Within r2SCAN, the (11-1) surface of monoclinic Ag2Ga2SSe3 [C2] is found to have a surface energy per unit area of 0.38 J/m².
The (001) surface of monoclinic Rb2S7Sb4 [P21/c] was studied in r2SCAN (remark: may be polar), where its surface energy per unit area equals 0.25 J/m².